Computed values

At the r²SCAN level, MoWZr$_{2}$ (space group P4mm) shows a volumetric mass density of 10.06 g cm⁻³, a mean nearest-neighbour distance of 2.814 Å, a unit-cell parameter a of 3.225 Å, a length of lattice vector c of 7.335 Å and a mean Zr-site bond distance (CN = 13) of 3.124 Å.

According to r²SCAN+D3(BJ), Sn$_{2}$TaZrTe$_{8}$ (space group P2/m) has a volumetric mass density of 6.697 g cm⁻³, a mean nearest-neighbour distance of 2.862 Å, a unit-cell parameter a of 9.804 Å, a unit-cell parameter b of 3.882 Å, a length of lattice vector c of 10.02 Å and a conventional unit cell angle β of 95.71 °.

At the HSE06+D3 level, C$_{14}$H$_{14}$Cl$_{2}$N$_{2}$O$_{4}$Pt (space group C2/c) (P = 6 GPa) shows a volumetric mass density of 2.786 g cm⁻³, a mean nearest-neighbour distance of 1.226 Å, a shortest N–X distance (X in the first shell) of 1.335 Å, a maximum distance from N to its first-shell neighbors of 1.337 Å and a relative volume change of -20.19 %.

At the HSE06 level, Ba$_{2}$N$_{6}$IBr (space group Pm) shows a volumetric mass density of 4.233 g cm⁻³, a mean nearest-neighbour distance of 1.960 Å, a unit-cell parameter a of 5.811 Å, a unit-cell parameter b of 4.629 Å, a length of lattice vector c of 8.385 Å and a conventional unit cell angle β of 100.4 °.